DFT results

Task: estimate the AM05 result for a neutral Nb-on-W antisite in Ta3NbW2Ru2 (space group Pmm2) (32-atom cell).
Answer: density of states within about 0.4 eV of the Fermi level 0.584 states/eV per atom